Simulation summary

Formula; Space group; Functional; Calculated electronic band gap [eV]
Na2Cd2TeO6; C2/m; DD-r2SCANH with spin-orbit coupling; 4.71